Calculated properties

Within HSE06 + SOC, hole carriers in tetragonal Zr2FePtSb2 (I-42d, No. 122) is found to have a S (300 K, doping 1e+18 cm⁻³) of 673 μV/K, a S (300 K, doping 1e+19 cm⁻³) of 475 μV/K, a S (300 K, doping 1e+20 cm⁻³) of 278 μV/K and a S (300 K, doping 1e+21 cm⁻³) of 109 μV/K.
Conduction electrons in tetragonal BaYS2F (P4/mmm, No. 123) was studied in r2SCAN + SOC, where its S (300 K, doping 1e+18 cm⁻³) equals -406 μV/K, its S (300 K, doping 1e+19 cm⁻³) equals -215 μV/K and its S (300 K, doping 1e+20 cm⁻³) equals -70 μV/K.